Mo(NMe2)4 adsorbed on Si(100)-(2×1), with one OH and one H on each dimer, and every OH on the same side of the row, molecularly adsorbed at 0.85 per nm² by r2SCAN+rVV10 (remark: the gap nearly closes, so it's sensitive to the cell and method) => energy cost of deforming the surface to its adsorbed geometry 0.20 eV, molecular deformation energy on adsorption 0.12 eV, interaction energy of adsorbate and substrate frozen in their adsorbed geometries -1.16 eV, nonlocal dispersion contribution to the adsorption energy -0.54 eV
NH3 adsorbed on bare rutile SnO2(110), coverage 0.78 per nm², intact by r2SCAN+rVV10 => energy cost of deforming the surface to its adsorbed geometry 0.24 eV, molecular deformation energy on adsorption 0.03 eV, interaction energy of adsorbate and substrate frozen in their adsorbed geometries -2.25 eV, nonlocal dispersion contribution to the adsorption energy -0.17 eV, ZPE change on adsorption 0.13 eV, highest harmonic wavenumber of the adsorbate 3569 1/cm
GaMe3 adsorbed on bare monoclinic HfO2(001), coverage 0.95 per nm², intact by r2SCAN+rVV10 (remark: the surface is metastable, as it has a lower form) => energy cost of deforming the surface to its adsorbed geometry 0.60 eV, molecular deformation energy on adsorption 0.98 eV, interaction energy of adsorbate and substrate frozen in their adsorbed geometries -3.25 eV, nonlocal dispersion contribution to the adsorption energy -0.48 eV
tBuNH2 adsorbed on bare Ir(111), coverage 0.98 per nm², intact by r2SCAN+rVV10 => energy cost of deforming the surface to its adsorbed geometry 0.10 eV, molecular deformation energy on adsorption 0.10 eV, interaction energy of adsorbate and substrate frozen in their adsorbed geometries -1.94 eV, nonlocal dispersion contribution to the adsorption energy -0.53 eV
TiCl4 adsorbed on hydroxylated α-Al2O3(0001), with 5.1 terminal OH and 5.1 bridging OH per nm², coverage 0.73 per nm², intact by r2SCAN+rVV10 => energy cost of deforming the surface to its adsorbed geometry 1.95 eV, molecular deformation energy on adsorption 1.77 eV, interaction energy of adsorbate and substrate frozen in their adsorbed geometries -4.81 eV, nonlocal dispersion contribution to the adsorption energy -0.42 eV, ZPE change on adsorption 0.03 eV, highest harmonic wavenumber of the adsorbate 641 1/cm
Al(NEt2)3 adsorbed on bare Cu(111), molecularly adsorbed at 0.67 per nm² by r2SCAN+rVV10 => energy cost of deforming the surface to its adsorbed geometry 0.33 eV, molecular deformation energy on adsorption 1.70 eV, interaction energy of adsorbate and substrate frozen in their adsorbed geometries -4.15 eV, nonlocal dispersion contribution to the adsorption energy -1.25 eV
SiH2(NEt2)2 adsorbed on Si0.5Ge0.5(100)-(2×1), with one Cl on each dimer atom, molecularly adsorbed at 0.41 per nm² by r2SCAN+rVV10 (remark: one random arrangement of the alloy) => energy cost of deforming the surface to its adsorbed geometry 0.00 eV, molecular deformation energy on adsorption 0.01 eV, interaction energy of adsorbate and substrate frozen in their adsorbed geometries -0.52 eV, nonlocal dispersion contribution to the adsorption energy -0.39 eV
AlMe2(OiPr) adsorbed on bare anatase TiO2(101), molecularly adsorbed at 0.86 per nm² by r2SCAN+rVV10 => energy cost of deforming the surface to its adsorbed geometry 1.12 eV, molecular deformation energy on adsorption 1.15 eV, interaction energy of adsorbate and substrate frozen in their adsorbed geometries -4.94 eV, nonlocal dispersion contribution to the adsorption energy -0.57 eV